Computed values

Formula; Symmetry; Case; Theory; Result
Au5Sn4Sb; R-3m; -; r2SCAN meta-GGA; total magnetic moment per atom 0.00 μB per atom
Ag3PSe4; Pmn21; (010) surface; r²SCAN+rVV10; IP 5.27 eV
wurtz-stannite AgCd2GaS4; -; -; r2SCAN meta-GGA; formation enthalpy -0.72 eV atom⁻¹
chalcopyrite MgSnAs2; I-42d; temperature: 300, mass of: Mg, mass: 9.0; Boltzmann equation in r²SCAN, with Mg's mass set to 9; "directionally averaged κ_L at 300 K from the r2SCAN phonon BTE with one element's mass altered 14.07 W/(m·K); lattice thermal conductivity along the most conductive direction at 300 K (BTE, r2SCAN, atomic mass of one element changed) 14.49 W/(m·K); κ_lat along the lowest-conductivity axis (T = 300 K, BTE, r²SCAN, mass of one atomic species changed) 13.86 W/(m·K); r2SCAN-BTE phonon thermal conductivity anisotropy factor (highest/lowest direction) at 300 K after changing the atomic mass of one element 1.04; r2SCAN BTE isotope-pure κ_ph at T = 300 K, averaged over directions, with one element assigned a different mass 14.46 W/(m·K); average frequency-normalised phonon broadening at 300 K from Boltzmann transport in r2SCAN with a modified mass for one element 0.52 %"
Zr2TiN2; C2/m; -; r²SCAN+DMFT at 600 K with no U on the anions, paramagnetic, from the conductivity under 0.5 eV; plasma energy ħω_p from σ_1(ω) below 0.5 eV in dynamical mean-field theory 3.97 eV
Mg2CdTe3; Cmc21; temperature: 300; HSE06 hybrid DFT; "largest principal value of the lattice thermal conductivity tensor at 300 K (HSE06, phonon BTE) 5.82 W/(m·K); κ_L,avg (300 K, isotopically pure, BTE, HSE06) 5.30 W/(m·K); proportion of heat-carrying phonon scattering due to 4-phonon interactions at 300 K (Peierls-Boltzmann equation, HSE06 hybrid functional) 17.0 %; cutoff MFP giving half of the total lattice thermal conductivity at 300 K by the BTE with the HSE06 hybrid functional 153.2 nm; a-axis lattice thermal conductivity at 300 K (BTE, HSE06) 4.72 W/(m·K); phononic thermal conductivity κ_ph parallel to the crystallographic b axis at 300 K from the BTE at the HSE06 level 5.00 W/(m·K)"
AlSiCN; P3m1; -; a photodiode's simulation (drift-diffusion, with HSE06's gap and AMSET on r²SCAN's bands); "product of 3 dB bandwidth and QE 0.00 GHz; quantum efficiency at a wavelength of 405 nm 0.00 %"
Hg2GeO4; Pnma; -; HSE06 hybrid DFT; total magnetic moment per atom 0.00 μB per atom
MgIn2Te4; I-4; -; HSE06 hybrid DFT; "theoretical E_g^dir 2.03 eV; theoretical electronic band gap E_g with SOC included 1.72 eV"
Sc2SbP; P63/mmc; (10-10) surface; r2SCAN meta-GGA; E_vac − E_F 4.60 eV
Rb3Ag3P2; R-3m; -; r2SCAN meta-GGA; largest principal value of the r2SCAN BTE lattice thermal conductivity tensor at 300 K 0.74 W/(m·K)
Zr6ZnO; P-1; -; r²SCAN, with independent particles; "film k at 193 nm 1.94; film n at 193 nm 1.16; film thickness required to reach an optical density of 3 at 193 nm 57 nm"